Simulation summary

| Compound | System | Functional | Remark | Result |
|---|---|---|---|---|
| 2H-aluminium nitride | defect pair of Zr replacing Al and Zr replacing Al, ground-state configuration in each charge state | DD-r2SCAN | the spin is unsure; not checked against measurements | Ω_rel at q = 0 18.3 Å³; rate of change of formation energy with (001) in-plane biaxial tensile strain at charge 0 -577 meV/%; rate of change of the formation energy with uniaxial-stress tensile strain along [100], q = 0, lowest value over orientations -207 meV/%; strain derivative of the defect formation energy for uniaxial stress along [100] (tensile strain positive), charge state 0, maximum over defect orientations -204 meV/% |
| α-aluminum(III) oxide | defect pair of Y replacing Al and C replacing Al, ground-state configuration in each charge state | DFT-HSE06 | not checked against measurements | Ω_rel at q = 0 13.7 Å³ |